Computed values

An O atom (bonded to 3 In and 1 Zn; 2.83 Å from the defect) at interstitial H (charge -1; as a hydroxyl; nearest metals In at 2.3 Å, Zn at 2.3 Å, Zn at 2.6 Å, In at 2.7 Å and In at 2.8 Å) in amorphous InGaZnO_x (In/Ga/Zn molar ratio 3/1/1) was studied in r2SCAN (remark: such values missed their lab check; a learned potential made the glass; it may ionize in a larger cell; metals trap two of the electrons, and in HSE06 such forms are almost never as stable as charge +1), where its C_Q(¹⁷O) equals 2.57 MHz and its quadrupolar asymmetry equals 0.82.
Within PBEsol, the band of the bend of OH bonded to Hf and Si (one mode per cell) at the reacting site after the step Hf-O-H* + SiH(NMe2)3 → Hf-O-SiH(NMe2)2* + HNMe2 (earlier: HfCl4 binds at O-H and loses Cl as HCl, then H2O replaces the grafted group's Cl with OH, releasing HCl (three times)) on (101)-oriented alpha-cristobalite SiO2 with 4.9 Q3 Si-OH surface sites per nm² (cell area 1.6 nm²) (remark: not checked against measurements; the product may have lower forms) is found to have a per-cell infrared absorption intensity for light polarized normal to the surface of 14 km/mol.
Within ωB97M-V/SMD//B3LYP-D4 with no outer waters, the aqueous equilibrium [Y(C3H2O4)(H2O)5]⁺ + C3H2O4²⁻ ⇌ [Y(C3H2O4)2(H2O)5]⁻ (ligand, in any protonation state: malonate) (remark: this method missed its lab check; the method's mean absolute error on like measurements is 9.3 log units) is found to have a common logarithm of the equilibrium binding constant at 25 °C of 9.1 and a standard Gibbs free energy of reaction at 25 °C of -52.1 kJ mol⁻¹.
Within RPBE//rev-vdW-DF2, CHNH on the Al/Cu-terminated (101) facet of the θ phase of CuAl2 (remark: the same calculation in rev-vdW-DF2 missed its lab check) is found to have a ΔEf (vs. CH4(g), NH3(g), H2(g)) of 2.07 eV.